Simulation summary

Task: estimate the ensemble Monte Carlo (on r²SCAN's valleys corrected by HSE06) result for Li$_{2}$HgSiO$_{4}$ (I$\bar{4}$2m, #121).
Answer: electron drift velocity reduction from E$_{peak}$ to 2E_peak (T = 600 K) 29 %, maximum electron drift velocity (T = 600 K) 1.662 10⁷ cm/s, electric field to reach 90% of the maximum electron drift velocity at 600 K 560 kV/cm, μ$_{e}$ along the field (Monte Carlo, 600 K) 32 cm²/Vs, threshold field E$_{th}$ for peak electron velocity at 600 K 750 kV/cm and electron ⟨E⟩ at 100 kV/cm, 600 K 0.086 eV

Task: estimate the ensemble Monte Carlo (on r²SCAN's valleys corrected by HSE06) result for chalcopyrite BeSnAs$_{2}$ (remark: with couplings borrowed from higher states).
Answer: electron drift velocity reduction from E$_{peak}$ to 2E_peak (T = 600 K) 2 %, maximum electron drift velocity (T = 600 K) 0.467 10⁷ cm/s, electric field to reach 90% of the maximum electron drift velocity at 600 K 47 kV/cm, μ$_{e}$ along the field (Monte Carlo, 600 K) 150 cm²/Vs, electron ⟨E⟩ at 100 kV/cm, 600 K 0.224 eV and transient electron drift velocity averaged over the initial 50 nm at 100 kV/cm and 600 K 0.55 10⁷ cm/s

Q: What does ensemble Monte Carlo (on r²SCAN's valleys corrected by HSE06) give for chalcopyrite BeSiAs$_{2}$?
A: The electron drift velocity reduction from E$_{peak}$ to 2E_peak (T = 600 K) is 7 %, the maximum electron drift velocity (T = 600 K) is 0.755 10⁷ cm/s, the electric field to reach 90% of the maximum electron drift velocity at 600 K is 90 kV/cm, the μ$_{e}$ along the field (Monte Carlo, 600 K) is 150 cm²/Vs, the electron ⟨E⟩ at 100 kV/cm, 600 K is 0.160 eV and the transient electron drift velocity averaged over the initial 50 nm at 100 kV/cm and 600 K is 0.73 10⁷ cm/s.

Task: estimate the ensemble Monte Carlo (on r²SCAN's valleys corrected by HSE06) result for Ag$_{3}$NSeO$_{3}$ (R3c, #161).
Answer: electron drift velocity reduction from E$_{peak}$ to 2E_peak (T = 600 K) 24 %, maximum electron drift velocity (T = 600 K) 0.991 10⁷ cm/s, electric field to reach 90% of the maximum electron drift velocity at 600 K 260 kV/cm, μ$_{e}$ along the field (Monte Carlo, 600 K) 40 cm²/Vs, threshold field E$_{th}$ for peak electron velocity at 600 K 360 kV/cm and electron ⟨E⟩ at 100 kV/cm, 600 K 0.096 eV